According to r2SCAN, AlZn2 (space group #164) (remark: doubtful: the k-mesh, or the interpolation on it, may be too coarse) has a DOS within ~0.2 eV of E_F of 0.212 states/eV per atom.
According to r2SCAN, SrPtNi (space group Imma) has a DOS within ~0.2 eV of E_F of 0.771 states/eV per atom.
According to HSE06, Al2Ga2N3P (space group #156) (+2.4% axial strain along [1-100] at fixed cross-section) has a DOS within ~0.2 eV of E_F of 0.027 states/eV per atom.
At the vdW-DF3-opt1 level, hcp Al (space group P63/mmc) (-0.8% uniaxial strain along [0001]) shows a DOS within ~0.2 eV of E_F of 0.410 states/eV per atom, an average band velocity magnitude at E_F of 15.30 10⁵ m/s, a strain energy of 0.276 meV per atom and a uniaxial tensile stress (negative in compression) of -0.806 GPa.
At the r2SCAN+SOC level, PbNb5 (space group #65) shows a DOS within ~0.2 eV of E_F of 0.792 states/eV per atom.
At the rVV10 level, Hf2S3Te (space group #6) shows a DOS within ~0.2 eV of E_F of 0.079 states/eV per atom, a Hill-averaged shear modulus G_H of 20.17 GPa, a polycrystalline Young's modulus (Hill) of 50.08 GPa and a Poisson's ratio (Voigt–Reuss–Hill average) of 0.241.
According to r2SCAN+D3(BJ), Ta2HfN (space group #129) (6 GPa) has a DOS within ~0.2 eV of E_F of 0.609 states/eV per atom.
According to LDA, NiCrBaAs2 (space group #119) (+1.2% equibiaxial strain in (100)) has a DOS within ~0.2 eV of E_F of 0.596 states/eV per atom, a spin polarization ratio near the Fermi energy of 63.76 % and a highest spin magnetic moment among all atomic sites of 2.090 Bohr magnetons.
According to r2SCAN, Al2Pd (space group #225) (applied [110]–[001] shear of +2.25%) has a DOS within ~0.2 eV of E_F of 0.367 states/eV per atom, an average band velocity magnitude at E_F of 11.03 10⁵ m/s, a strain energy of 0.775 meV per atom and a shearing stress of 0.845 GPa.
At the BLYP level, Ga4Cd (space group C2/m) (remark: doubtful: it relaxed to a cell whose proportions differ from the given one's by over 8%) shows a DOS within ~0.2 eV of E_F of 0.407 states/eV per atom.
At the PBEsol level, Zn2RuZr (space group #123) (same cell size and shape as ZrRuAu2) shows a DOS within ~0.2 eV of E_F of 0.679 states/eV per atom, an intraband plasma frequency ω_p (isotropic average) of 5.544 eV, an intraband plasma energy for polarisation parallel to the basal plane of 5.933 eV, an unscreened plasma frequency along c of 4.670 eV, a directionally averaged resistivity–mean free path product of 8.997 10⁻¹⁶ Ω m² and a resistivity–mean free path product in the basal plane of 7.880 10⁻¹⁶ Ω m².
At the rev-vdW-DF2 level, 1T-PdSe2 (15 GPa) shows a DOS within ~0.2 eV of E_F of 0.419 states/eV per atom and an average band velocity magnitude at E_F of 6.214 10⁵ m/s.
According to r2SCAN+SOC, SnRu2Hf (space group #225) (same cell size and shape as TiRu2Sn) has a DOS within ~0.2 eV of E_F of 0.083 states/eV per atom.
According to r2SCAN+rVV10, delafossite CoPdO2 (space group #166) (applied [11-20]–[1-100] shear of +3.6%) has a DOS within ~0.2 eV of E_F of 0.124 states/eV per atom, a strain energy of 3.962 meV per atom and a shearing stress of 3.673 GPa.
According to LDA, AlAg6Zn (space group #187) has a DOS within ~0.2 eV of E_F of 0.319 states/eV per atom.
At the SCAN level, Mn2CoSn (space group F-43m) (-1% biaxial strain in the (111) plane) shows a DOS within ~0.2 eV of E_F of 0.367 states/eV per atom and an average band velocity magnitude at E_F of 5.125 10⁵ m/s.